formula & system & functional & remark & binding energy offset of the titanium 2p3/2 photoemission peak from the substrate's own peak [eV] & initial-state contribution to the Ti 2p3/2 core-level shift relative to the substrate peak [eV] & final-state contribution to the Ti 2p3/2 core-level shift relative to the substrate peak [eV] \\
\hline
bare anatase TiO2(101) & surface Ti atom (bonded to 5 O, and to N of the adsorbate; 0.7 Å below the adsorbate-free surface's top heavy atom) beside intact adsorbed HNMe2, coverage 0.86 per nm² & r²SCAN ΔSCF on r²SCAN+rVV10 geometries & less sure for a transition metal in a compound & -0.07 & -0.20 & 0.13 \\